PBEsol ΔSCF on r²SCAN+rVV10 geometries predicts that a surface O atom (bonded to 3 Ru, and to Si of the adsorbate; 0.1 Å above the adsorbate-free surface's top heavy atom) beside intact adsorbed SiH2I2 on (2×2)-O/Ru(0001) (0.25 ML, hcp hollow) (areal coverage of 0.99 per square nanometer) (remark: its lab check passed, but had no case like this; at best metastable, as a reacted form is lower) has a core-level O 1s binding energy (from the Fermi level, calibrated to one measured line) of 531.06 eV.
PBE0-D3(BJ)//ωB97X-D3(BJ) gives dissociative electron ionisation of an isolated ZnCl2(AsH3) molecule giving neutral ZnCl(AsH3), Cl⁺ and 2 outgoing electrons (remark: not checked against measurements) a thermochemical threshold energy at 0 K of 17.42 eV.
DFT (r2SCAN) gives a dangling bond on an N atom bonded to three Ga, near SiO2/polar-Al0.25Ga0.75N interfaces (1.0 Å into the Al0.25Ga0.75N from interface 2, the N face, (000-1), of Al0.25Ga0.75N against SiO2, total charge 0, reaction: N• + H2 → N-H + H) (remark: one path at one site in one model; only H's modes are counted; not checked against measurements) a zero-point correction to the forward barrier (with hydrogen) of -0.094 eV, a zero-point correction to the forward barrier (with deuterium) of -0.067 eV, a zero-point correction to the reverse barrier (with hydrogen) of -0.062 eV, a zero-point correction to the reverse barrier (with deuterium) of -0.044 eV, a zero-point correction to the reaction energy (with hydrogen) of -0.032 eV and a zero-point correction to the reaction energy (with deuterium) of -0.023 eV.
DFT (r2SCAN) gives an Al dopant on a N site (Al_N) in ZrN (zirconium nitride) in Fm-3m a Bader charge of Al of -0.84 e, a magnetic moment of Al of 0.0 μB, a relaxation volume of 15.1 Å³ and a shortest Al-Zr distance of 2.45 Å.
detailed balance with unit sticking on r²SCAN+rVV10//rev-vdW-DF2 gives Co(CO)3(NO) adsorbed on the Al/Co-terminated CoAl(110) surface (remark: the same calculation in rev-vdW-DF2 missed its lab check on binding energies; some starts fell apart, so it may be short-lived; the slab's lower magnetic state isn't used) a log10 of the desorption rate constant in s⁻¹ (200 °C) of -15.4, a log10 of the desorption rate constant in s⁻¹ (300 °C) of -9.5 and a log10 of the desorption rate constant in s⁻¹ (400 °C) of -5.4.
RPBE on rescaled r²SCAN geometries gives a free-standing (100) slab, 0.66 nm thick, of CoSi (cobalt silicide) in P213 (12-atomic-layer slab, both sides Co/Si-terminated and cleaved 0.87 Å above the next Co/Si plane, top side covered by an ordered O overlayer (5.2 atoms nm⁻²), at 300 K, current parallel to the more conductive in-plane <100> axis) (remark: not checked against measurements; for the clean film: functionals differ widely on its moments; for the clean film: very sensitive to the Fermi level) a ratio to the clean film's ballistic conductance (along the same crystal direction) of 0.733.
transition-state theory on optB88-vdW//r²SCAN+rVV10 predicts that the reaction O-H* + Hf(NO3)4 → O-Hf(NO3)3* + HNO3 on methylated a-SiO2 representing SiOCH, with surface densities of 2.8 nm⁻² for Si-CH3 and 1.4 nm⁻² for OH (10 Pa gas pressure, 1.45 nm² cell) (remark: r2SCAN+rVV10 missed its lab check on sticking probabilities; one patch of a glass that a learned potential made; other bonds change too; the product isn't quite the equation's; the saddle covers only an earlier part of the step; the slab may have a lower form) has a log10 of the net rate per site in s⁻¹, ignoring competing reactions (150 °C) of 4.1, a log10 of the net rate per site in s⁻¹, ignoring competing reactions (250 °C) of 3.6, a log10 of the net rate per site in s⁻¹, ignoring competing reactions (350 °C) of 2.7 and a log10 of the net rate per site in s⁻¹, ignoring competing reactions (450 °C) of 1.9.
transition-state theory on rev-vdW-DF2//r²SCAN+rVV10 predicts that the reaction aniline → NHPh* + H* (by N-H scission) on a-Al2O3 with 7.2 F/nm² (10 Pa gas pressure, 1.11 nm² cell) (remark: this method missed its lab check on sticking probabilities; includes a rearrangement of the surface; one patch of a glass that a learned potential made; the product can fall back, so it assumes a further step that takes 1 s; the slab has a lower form; with estimated vibrations) has a log10 of the net rate per site in s⁻¹, ignoring competing reactions (150 °C) of -17.6, a log10 of the net rate per site in s⁻¹, ignoring competing reactions (250 °C) of -14.3, a log10 of the net rate per site in s⁻¹, ignoring competing reactions (350 °C) of -12.3 and a log10 of the net rate per site in s⁻¹, ignoring competing reactions (450 °C) of -12.2.
RPBE//rev-vdW-DF2 gives *NH2NH → *NHNH + *H on Rh(111) predosed with fluorine to 11.9 atoms nm⁻² (supercell area of 1.01 nm²) (remark: the barrier may be too high, as the path starts above the reactants' lowest state) an activation barrier from the adsorbed reactant of 3.26 eV, a reverse activation barrier from the separately adsorbed products of 1.86 eV and an energy of the transition state less that on the clean surface, both relative to the gas of 1.42 eV.
PBE0-D3(BJ)/SMD//B3LYP-D4 gives Si-Si scission by F⁻(aq) (Si model cluster: SiH2(OH)-SiH3) (1 M etchant, 3 more waters treated explicitly, associative channel) (remark: this method missed its lab check; in ωB97M-V/SMD it lies below a neighboring minimum, so is no barrier from that side) a Gibbs energy of the third transition state relative to the separated reactants (H transfer, 25 °C) of 44.7 kJ/mol.
r²SCAN-D4//ωB97X-D3(BJ) gives TaBr5 + HCOOH → Ta(HCOO)Br4 + HBr (gas-phase protonolysis) (remark: the same calculation in ωB97M-V missed its lab check on transition metals' reaction enthalpies) a reaction enthalpy at 298 K of -23.4 kJ/mol.
r²SCAN-D4/SMD//B3LYP-D4 predicts that cleavage of the Si–C bond in Si(CH3)2(OH)-CH3, a molecular model of low-k organosilicate glass, by the OH⁻ ion in water (3 more waters included explicitly, 1 mol dm⁻³ etchant, proceeds directly with no adduct) (remark: this method missed its lab check) has a Gibbs energy of the reactant complex relative to the separated reactants (25 °C) of 1.9 kJ/mol, a Gibbs energy of the transition state relative to the separated reactants (Si-O forms, Si-C breaks and H transfer, 25 °C) of 147.8 kJ/mol and a Gibbs energy of the product complex relative to the separated reactants (25 °C) of -95.5 kJ/mol.
HISS gives an O vacancy near the interface of SiO2 on Si0.75Ge0.25(001) strained to Si (in a-SiO2, 4.5 Å from interface 2, site bonded to 2 Si, EF at the Si0.75Ge0.25 VBM, referenced to molecular O2) (remark: one site in one model; not converged with the cell's size; not checked against measurements) a formation energy (charge +2) of 8.19 eV.
RPBE//PBE0-D3(BJ) predicts that the gas-phase reaction IrCl(CO)3 → Ir(CO)3 + Cl (remark: not checked against measurements) has a reaction enthalpy at 298 K of 342.6 kJ/mol.
ωB97M-V without VV10//ωB97X-D3(BJ) gives gaseous InEtCl (name: chloro(ethyl)indium) a dipole moment of 3.57 D.
ωB97M(2)//PBE0-D3(BJ) gives the gas-phase reaction PbH4 → PbH2 + H2 (remark: not checked against measurements) a reaction enthalpy at 298 K of -14.2 kJ/mol.
harmonic transition-state theory on rev-vdW-DF2 predicts that the elementary step Ti(C2H5)F3* + * → Ti(C2H4)F3* + H* on Al3Ti(110) with Al termination (remark: this method missed its lab check on barriers; the barrier may be too low, as DFT didn't follow the whole path) has a log10 of the forward rate constant in s⁻¹ (200 °C) of 6.0, a log10 of the forward rate constant in s⁻¹ (300 °C) of 7.2, a log10 of the forward rate constant in s⁻¹ (400 °C) of 8.1 and a log10 of the backward rate constant in s⁻¹ (300 °C, per site at unit coverages) of 10.4.
ωB97M-V//r²SCAN+rVV10 gives atomic H adsorbed on bare amorphous HfO2 (coverage 0.84 per nm²) (remark: not checked against measurements; one small patch, and a learned potential made the glass) an adsorption energy (negative if bound) of -1.87 eV and an adsorption energy (against half a free H2 molecule) of 0.49 eV.
transition-state theory on r²SCAN-D4//PBE0-D3(BJ) predicts that the gas-phase reaction SiH3(NMe2) + H2O → SiH3(OH) + HNMe2 (remark: not checked against measurements; the barrier from the reactants' complex may be much higher) has a log10 of the rate per molecule in s⁻¹ under 100 Pa of the co-reactant (200 °C) of -3.8, a log10 of the rate per molecule in s⁻¹ under 100 Pa of the co-reactant (300 °C) of -2.8 and a log10 of the rate per molecule in s⁻¹ under 100 Pa of the co-reactant (400 °C) of -2.0.
r²SCAN ΔSCF predicts that an O atom (bonded to 1 Si at 1.64 Å and 2 Ru at 2.17 to 2.24 Å; 1.7 Å into the amorphous SiO2 from the electrode's outer plane) in a stack of Ru(0001)/a-SiO2/Ru(0001) stack with 1.1 extra O atoms per nm² (remark: atoms' shifts narrowly missed their lab check; one small model of the interface; the oxide's binding energies are probably too high) has a core-level O 1s binding energy (from the Fermi level, calibrated to one measured line) of 530.48 eV.
HSE06 on r²SCAN geometries gives an Ir atom inserted into amorphous SiO2 (q = 0 e, averaged over the simulation cells) (remark: not checked against measurements; a learned potential made the glass) a barrier to migrate 10 Å from its lowest site of 2.13 eV.
HISS gives an N vacancy in the near-interface region of Si3N4 on polar-face GaN (Si3N4/GaN interface #1 (Ga-polar, (0001)), 5.1 Å on the amorphous Si3N4 side, bonded to 3 Si) (remark: one site in one model; includes a wider rearrangement of the stack; the same calculation in HSE06 missed its lab check) a transition level above valence band of GaN (+1/0) of 2.77 eV and a transition level above valence band of GaN (0/-1) of 3.38 eV.
r²SCAN-D4//ωB97X-D3(BJ) gives the gas-phase dissociative ionization e⁻ + Ir(acac)(CO) → Ir(CO) + acac⁺ (rearranged) + 2 e⁻ (acac: acetylacetonato) (remark: not checked against measurements) a thermochemical threshold energy at 0 K of 12.15 eV.
rev-vdW-DF2 gives the dissociation of adsorbed HCHO into adsorbed HCO and H on Ni/Si-terminated NiSi(010) (b < a < c setting) (remark: not checked against measurements) a reaction energy (each species adsorbed separately) of 0.31 eV.
ωB97X-D3(BJ) predicts that gaseous WO(OMe)2⁻ (doublet, anion of: dimethoxooxotungsten) has a shortest W-O distance (center to ligand) of 1.719 Å, a longest W-O distance (center to ligand) of 1.951 Å, a smallest O-W-O angle of 116 degrees and a largest O-W-O angle of 124 degrees.
PBE0-D3(BJ)//ωB97X-D3(BJ) gives the gas-phase electron-impact dissociative ionization e + Si(NCO)2 → Si(NCO)⁺ + NCO + 2e (remark: not checked against measurements) a thermochemical threshold energy at 0 K of 11.72 eV.
r²SCAN+rVV10 gives one manganese atom on free-standing monolayer 1H-MoTe2 with one molybdenum vacancy (at its landing site) (remark: this method missed its lab check) a distance from the sheet's mid-plane of 3.24 Å.
DFT (r2SCAN) predicts that a Gd dopant on a Si site (Gd_Si) in α-Si3N4 (Wyckoff position 6c, coordinated by 4 N at an average distance of 1.74 Å) has a distance from the Gd atom to its nearest neighbour, N (charge +1) of 2.20 Å, a displacement of the Gd atom from the lattice site (charge +1) of 2.02 Å, a distance from the Gd atom to its nearest neighbour, N (charge -1) of 2.12 Å and a displacement of the Gd atom from the lattice site (charge -1) of 0.20 Å.
ωB97M-V//ωB97X-D3(BJ) predicts that gaseous SeH(OtBu) (name: (tert-butoxo)hydridoselenium) has a Se 4p share of the extra electron's orbital in the relaxed anion of 85 %, a O 2p share of the extra electron's orbital in the relaxed anion of 9 % and a root-mean-square radius of the extra electron's orbital in the relaxed anion of 1.7 Å.
DD-PBE0 on HSE06 geometries predicts that W at an interstitial site (W_i) in diamond cubic Si in Fd-3m (charge +1, spin 1/2, about C3v symmetry, nucleus: Si with 4 Si at 2.34 to 2.38 Å and 1 W at 2.50 Å, 2.5 Å from the atom with the most spin) (remark: sensitive to the k-mesh) has a net spin on the atom (in its Voronoi cell) of 0.019 electrons.
r²SCAN+rVV10 gives a shorted MIM structure with VN(001) plates and a (001)-oriented P4mm KNbO3 insulator (17 cation planes thick, ending in NbO2, rock-salt VN strained to fit the film, abrupt single-domain model) (remark: the same calculation in HSE06 missed its lab check; sensitive to the k-mesh; carriers spilled into the film in r2SCAN+rVV10, so barriers and fields reflect a pinned band edge, not the interface) an electron barrier (interface that the polarization points away from) of -0.33 eV, an electron barrier (interface that the polarization points toward) of -0.36 eV, a hole barrier (interface that the polarization points away from) of 2.31 eV and a hole barrier (interface that the polarization points toward) of 2.34 eV.
PBE0-D3(BJ)//ωB97X-D3(BJ) predicts that gaseous SiHBrI2 (name: bromodiiodosilane) has a vertical ionization energy of 9.37 eV.